DFT results

- PdCu2Cd2 in R-3m: r2SCAN meta-GGA electronic DOS in a window of about ±0.2 eV centered on the Fermi energy 0.295 states/eV per atom, elastic stiffness constant C11 175.9 GPa, elastic stiffness constant C12 98.63 GPa, elastic stiffness constant C13 85.79 GPa, elastic stiffness constant C33 149.7 GPa
- B5AlN4P2 in R3, -0.5% (0001) biaxial strain: DFT (PBEsol) electron effective mass 0.76 mₑ